Simulation summary

Within HSE06 hybrid DFT, oxygen-site carbon next to hafnium-site scandium (CO–ScHf) in HfZrO<sub>4</sub> (hafnium zirconate) [Pc, no. 7] (ordered alloy, lowest-energy configuration for each charge state) (remark: not checked against measurements) is found to have a relaxation volume (charge -1, Fermi level at the valence band top) of 6.9 Å³, a relaxation volume (charge -1, Fermi level at the conduction band bottom) of 5.2 Å³, a slope of the formation energy with tensile biaxial strain in the (001) plane (charge -1, Fermi level at the valence band top) of -72 meV/% and a slope of the formation energy with tensile strain under uniaxial stress along [100] (charge -1, Fermi level at the valence band top) of 79 meV/%. Within r2SCAN meta-GGA, aluminum-site gallium next to nitrogen-site sulfur (GaAl–SN) in AlN (aluminium nitride) (ground-state configuration in each charge state) (remark: not checked against measurements) is found to have a relaxation volume (charge 0) of 16.6 Å³, a slope of the formation energy with tensile biaxial strain in the (001) plane (charge 0) of -276 meV/%, a slope of the formation energy with tensile strain under uniaxial stress along [100] (charge 0, minimum over orientations) of -104 meV/% and a slope of the formation energy with tensile strain under uniaxial stress along [100] (charge 0, maximum over orientations) of -95 meV/%. Within DD-r2SCAN, zinc-site aluminum next to a sulfur vacancy defect (AlZn–VS) in sphalerite (zinc monosulfide) (ground-state configuration in each charge state) (remark: the pair may not be bound; not checked against measurements) is found to have a relaxation volume (charge +3, Fermi level at the valence band top) of 28.8 Å³, a relaxation volume (charge +3, Fermi level at the conduction band bottom) of 58.4 Å³, a slope of the formation energy with tensile biaxial strain in the (001) plane (charge +3, Fermi level at the valence band top) of -115 meV/%, a slope of the formation energy with tensile strain under uniaxial stress along [110] (charge +3, Fermi level at the valence band top, minimum over orientations) of -65 meV/% and a slope of the formation energy with tensile strain under uniaxial stress along [110] (charge +3, Fermi level at the valence band top, maximum over orientations) of -53 meV/%. Within DD-r2SCAN, indium-site magnesium next to indium-site magnesium (MgIn–MgIn) in c-diindium trioxide (ground-state configuration in each charge state) (remark: not checked against measurements) is found to have a relaxation volume (charge 0) of -7.3 Å³, a slope of the formation energy with tensile biaxial strain in the (001) plane (charge 0, minimum over orientations) of 41 meV/%, a slope of the formation energy with tensile biaxial strain in the (001) plane (charge 0, maximum over orientations) of 169 meV/%, a slope of the formation energy with tensile strain under uniaxial stress along [110] (charge 0, minimum over orientations) of 7 meV/% and a slope of the formation energy with tensile strain under uniaxial stress along [110] (charge 0, maximum over orientations) of 91 meV/%. Interstitial S in BN [F-43m] (in the lowest form on its migration path) was studied in DFT (PBEsol) (remark: not checked against measurements), where its relaxation volume (charge 0) equals 19.4 Å³. Within DD-r2SCAN, hafnium-site magnesium next to hafnium-site scandium (MgHf–ScHf) in polar orthorhombic hafnium(IV) oxide [Pca2<sub>1</sub>, no. 29] (ground-state configuration in each charge state) (remark: not checked against measurements) is found to have a relaxation volume (charge -1, Fermi level at the valence band top) of 2.4 Å³, a relaxation volume (charge -1, Fermi level at the conduction band bottom) of 0.6 Å³, a slope of the formation energy with tensile biaxial strain in the (001) plane (charge -1, Fermi level at the valence band top) of 48 meV/% and a slope of the formation energy with tensile strain under uniaxial stress along [100] (charge -1, Fermi level at the valence band top) of 89 meV/%. Within r2SCAN meta-GGA, interstitial P in NbAl3 [I4/mmm] (most stable site, P next to 5 Al and 3 Nb, host Al displaced off the lattice sites) (remark: rough, from a coarse k-mesh) is found to have a relaxation volume of 19.8 Å³. La on Al's site next to interstitial O in alpha-Al2O3 [R-3c] (in its lowest form at each charge) was studied in HSE06 hybrid DFT (remark: not checked against measurements), where its relaxation volume (charge +1, Fermi level at the valence band top) equals 27.0 Å³ and its relaxation volume (charge +1, Fermi level at the conduction band bottom) equals 35.2 Å³. Within HSE06 hybrid DFT, aluminum-site magnesium next to oxygen-site nitrogen (MgAl–NO) in rhombohedral lanthanum aluminium oxide (ground-state configuration in each charge state) (remark: rough, as the host's stress is far from linear; not checked against measurements) is found to have a relaxation volume (charge +2, Fermi level at the valence band top) of 18.0 Å³, a relaxation volume (charge +2, Fermi level at the conduction band bottom) of 15.1 Å³, a slope of the formation energy with tensile biaxial strain in the (001) plane (charge +2, Fermi level at the valence band top) of -422 meV/%, a slope of the formation energy with tensile strain under uniaxial stress along [100] (charge +2, Fermi level at the valence band top, minimum over orientations) of -140 meV/% and a slope of the formation energy with tensile strain under uniaxial stress along [100] (charge +2, Fermi level at the valence band top, maximum over orientations) of -32 meV/%. B on Si's site next to Hf on Si's site in alpha-quartz SiO2 [P3221] (in its lowest form at each charge) was studied in r2SCAN meta-GGA (remark: not checked against measurements), where its relaxation volume (charge -1, Fermi level at the valence band top) equals 8.8 Å³, its relaxation volume (charge -1, Fermi level at the conduction band bottom) equals -6.1 Å³, its slope of the formation energy with tensile biaxial strain in the (001) plane (charge -1, Fermi level at the valence band top) equals -50 meV/%, its slope of the formation energy with tensile strain under uniaxial stress along [100] (charge -1, Fermi level at the valence band top, minimum over orientations) equals -63 meV/% and its slope of the formation energy with tensile strain under uniaxial stress along [100] (charge -1, Fermi level at the valence band top, maximum over orientations) equals 41 meV/%. Within r2SCAN meta-GGA, an interstitial nitrogen atom next to a tantalum vacancy defect (N<sub>i</sub>–Vac<sub>Ta</sub>) in Ta<sub>2</sub>Si (ditantalum silicide) [I4/mcm, no. 140] is found to have a relaxation volume (192-site supercell) of -1.5 Å³, a distance from the defect atom to the nearest Ta atom of 2.05 Å, a distance from the N defect atom to the center of the vacant site of 1.52 Å and a Bader charge of the N defect atom of -1.55 e. Within DD-r2SCAN, the beryllium–vacancy pair (BeC–VC) in C (carbon) [Fd-3m, no. 227] (ground-state configuration in each charge state) is found to have a relaxation volume (charge -1, Fermi level at the valence band top) of 1.0 Å³, a relaxation volume (charge -1, Fermi level at the conduction band bottom) of 0.1 Å³, a slope of the formation energy with tensile biaxial strain in the (001) plane (charge -1, Fermi level at the valence band top, minimum over orientations) of -66 meV/%, a slope of the formation energy with tensile biaxial strain in the (001) plane (charge -1, Fermi level at the valence band top, maximum over orientations) of -23 meV/%, a slope of the formation energy with tensile strain under uniaxial stress along [110] (charge -1, Fermi level at the valence band top, minimum over orientations) of -144 meV/% and a slope of the formation energy with tensile strain under uniaxial stress along [110] (charge -1, Fermi level at the valence band top, maximum over orientations) of 79 meV/%. An interstitial titanium atom (Ti<sub>i</sub>) in CaF<sub>2</sub> (calcium difluoride) [Fm-3m, no. 225] (minimum-energy geometry along the jump path) was studied in DFT (PBEsol) (remark: not checked against measurements), where its relaxation volume (charge +2, Fermi level at the valence band top) equals 16.6 Å³ and its relaxation volume (charge +2, Fermi level at the conduction band bottom) equals 38.2 Å³. Tin-site niobium next to a tin vacancy defect (NbSn–VSn) in rutile tin(IV) oxide (ground-state configuration in each charge state) was studied in DD-r2SCAN (remark: not checked against measurements), where its relaxation volume (charge -2, Fermi level at the valence band top) equals 6.5 Å³ and its relaxation volume (charge -2, Fermi level at the conduction band bottom) equals -10.7 Å³. Within DD-r2SCAN, boron-site bismuth (BiB) in cubic boron monoarsenide [F-43m, no. 216] (ground-state configuration in each charge state) (remark: not checked against measurements) is found to have a relaxation volume (charge 0) of 28.6 Å³, a slope of the formation energy with tensile biaxial strain in the (001) plane (charge 0) of -398 meV/%, a slope of the formation energy with tensile strain under uniaxial stress along [110] (charge 0, minimum over orientations) of -220 meV/% and a slope of the formation energy with tensile strain under uniaxial stress along [110] (charge 0, maximum over orientations) of -171 meV/%. Within DFT (PBEsol), interstitial Al in alpha-quartz GeO2 [P3121] (in the lowest form on its migration path) (remark: not checked against measurements) is found to have a relaxation volume (charge +1, Fermi level at the valence band top) of 27.6 Å³ and a relaxation volume (charge +1, Fermi level at the conduction band bottom) of 32.6 Å³. Within HSE06 hybrid DFT, gallium-site magnesium next to oxygen-site sulfur (MgGa–SO) in β-gallium sesquioxide [C2/m, no. 12] (ground-state configuration in each charge state) (remark: the pair may not be bound; not checked against measurements) is found to have a relaxation volume (charge -1, Fermi level at the valence band top) of 13.8 Å³, a relaxation volume (charge -1, Fermi level at the conduction band bottom) of 6.3 Å³, a slope of the formation energy with tensile biaxial strain in the (001) plane (charge -1, Fermi level at the valence band top) of -142 meV/% and a slope of the formation energy with tensile strain under uniaxial stress along [100] (charge -1, Fermi level at the valence band top) of -10 meV/%. Within r2SCAN meta-GGA, carbon-site nitrogen next to carbon-site sulfur (NC–SC) in 4H-carborundum (ground-state configuration in each charge state) (remark: not checked against measurements) is found to have a relaxation volume (charge +1, Fermi level at the valence band top) of 9.1 Å³, a relaxation volume (charge +1, Fermi level at the conduction band bottom) of 9.5 Å³, a slope of the formation energy with tensile biaxial strain in the (001) plane (charge +1, Fermi level at the valence band top) of -336 meV/%, a slope of the formation energy with tensile strain under uniaxial stress along [100] (charge +1, Fermi level at the valence band top, minimum over orientations) of -159 meV/% and a slope of the formation energy with tensile strain under uniaxial stress along [100] (charge +1, Fermi level at the valence band top, maximum over orientations) of -85 meV/%. Within r2SCAN meta-GGA, an interstitial cobalt atom (Co<sub>i</sub>) in MgO (magnesium monoxide) (minimum-energy geometry along the jump path) (remark: a rival form or path lies close; not checked against measurements) is found to have a relaxation volume (charge +1, Fermi level at the valence band top) of 22.7 Å³ and a relaxation volume (charge +1, Fermi level at the conduction band bottom) of 32.5 Å³. Within DD-r2SCAN, substitutional silver (AgGe) in Ge (germanium) (ground-state configuration in each charge state) (remark: the spin is unsure) is found to have a relaxation volume (charge +1, Fermi level at the valence band top) of 5.4 Å³, a relaxation volume (charge +1, Fermi level at the conduction band bottom) of 13.1 Å³, a slope of the formation energy with tensile biaxial strain in the (001) plane (charge +1, Fermi level at the valence band top, minimum over orientations) of -100 meV/%, a slope of the formation energy with tensile biaxial strain in the (001) plane (charge +1, Fermi level at the valence band top, maximum over orientations) of 103 meV/%, a slope of the formation energy with tensile strain under uniaxial stress along [110] (charge +1, Fermi level at the valence band top, minimum over orientations) of -49 meV/% and a slope of the formation energy with tensile strain under uniaxial stress along [110] (charge +1, Fermi level at the valence band top, maximum over orientations) of 51 meV/%. Nitrogen-site arsenic next to gallium-site zinc (AsN–ZnGa) in GaN (gallium mononitride) (ground-state configuration in each charge state) was studied in HSE06 hybrid DFT (remark: not checked against measurements), where its relaxation volume (charge 0) equals 17.2 Å³, its slope of the formation energy with tensile biaxial strain in the (001) plane (charge 0) equals -285 meV/%, its slope of the formation energy with tensile strain under uniaxial stress along [100] (charge 0, minimum over orientations) equals -137 meV/% and its slope of the formation energy with tensile strain under uniaxial stress along [100] (charge 0, maximum over orientations) equals -76 meV/%. An arsenic antisite on the gallium site next to gallium-site boron (AsGa–BGa) in GaAs (gallium monoarsenide) (ground-state configuration in each charge state) was studied in HSE06 hybrid DFT, where its relaxation volume (charge 0) equals -13.6 Å³, its slope of the formation energy with tensile biaxial strain in the (001) plane (charge 0, minimum over orientations) equals 17 meV/%, its slope of the formation energy with tensile biaxial strain in the (001) plane (charge 0, maximum over orientations) equals 97 meV/%, its slope of the formation energy with tensile strain under uniaxial stress along [110] (charge 0, minimum over orientations) equals -59 meV/% and its slope of the formation energy with tensile strain under uniaxial stress along [110] (charge 0, maximum over orientations) equals 75 meV/%. An interstitial nitrogen atom (N<sub>i</sub>) in Ag (metallic silver) [Fm-3m, no. 225] (most favorable position, N 6-fold coordinated by Ag) was studied in r2SCAN meta-GGA (remark: rough, from a coarse k-mesh), where its relaxation volume equals 8.1 Å³. Within r2SCAN meta-GGA, F at a vacancy trap on the Ti sublattice of TiC (titanium(IV) carbide) [Fm-3m, no. 225] (F adjacent to 5 Ti and 2 C, with off-site displacement of host C) (remark: rough, from a coarse k-mesh) is found to have a relaxation volume of -0.6 Å³.